Compound & System & Theory & Remark & ¹⁷O QCC (C_Q) [MHz] \\
\hline
low-density non-crystalline InGaZnO$_4$ (mass density 4.75 g/cm³) & O atom (bonded to 2 Ga and 1 Zn; 2.82 Å from the defect) at an O vacancy (charge 0; the missing O was bonded to 1 In and 2 Zn; nearest metals In at 2.0 Å, Zn at 2.2 Å, Zn at 2.6 Å, Ga at 3.1 Å and Ga at 3.3 Å) & HSE06 on r²SCAN geometries & such values missed their lab check; a learned potential made the glass; includes a lasting rearrangement of the glass & 4.56 \\